ZrInCuSe3 (Cmcm), Nb incorporated on the Zr sublattice by DFT-HSE06 -> transition level above valence band (0/-1) 0.45 eV, transition level below conduction band (0/-1) 0.34 eV
SrMg3TiN4 (I41/a), Nb on Ti's site by r2SCAN with HSE06 band edges -> unpaired electrons (charge -1) 0.00
Al3Ir4Ta (P4/mmm) by DFT-r2SCAN -> field gradient Vzz (Ta) 1.37 ×10²¹ V/m², quadrupole coupling size (Ta) 105 MHz, highest NQR line (Ta) 22.4 MHz
Cd2GeAs4 (Pnma) by HSE06 with spin–orbit coupling -> undoped Seebeck coefficient (a, 300 K) -617 μV/K
PtLa2BaO5 (P4/mbm), Y incorporated on the Ba sublattice by r2SCAN with HSE06 band edges -> transition level above valence band (+1/0) 2.80 eV, transition level below conduction band (+1/0) 0.87 eV
ZnIrBa2N (P4/mmm) by r2SCAN+rVV10 -> quadrupole coupling size (Ir) 1096 MHz, highest NQR line (Ir) 548 MHz
copper indium sulfide (101) (I-42d) with a zinc tin phosphide (101) (I-42d) overlayer, lattice match 2 by r2SCAN+rVV10 -> interface dipole -0.28 eV
Ba3Si2P4 (C2/c), CB electrons by HSE06 with spin–orbit coupling -> highest power factor over relaxation time (with a coefficient of at least 100 microvolt per K, 600 K) 24 ×10¹⁰ W/(m K² s)